| crystal | system | functional | remark | core-level Hf 4f7/2 binding-energy shift (relative to Hf bonded to 3 N and 5 C in gaseous HfCp(NMe2)3) [eV] |
|---|---|---|---|---|
| hydroxylated (001) face of monoclinic-phase HfO₂ bearing 7.6 bridging OH groups per square nanometer | Hf atom (in C7H12HfNO; bonded to O, N and 5 C, and to 3 O of the surface) of the adsorbed product of the step O-Hf(C5H5)(NMe2)2* + H2O → O-Hf(C5H5)(NMe2)(OH)* + HNMe2 (earlier: HfCp(NMe2)3 binds at O-H and loses NMe2 as HNMe2), 0.95 nm⁻² coverage | PBEsol ΔSCF on r2SCAN+rVV10 geometries | not checked against measurements; the product may have lower forms; less sure for a transition metal in a compound | 1.02 |